Calculated properties

Task: estimate the r²SCAN+U result for Na3V5O12 (P-1) (element: Na).
Answer: mean Na extraction potential from full to zero Na content 3.78 V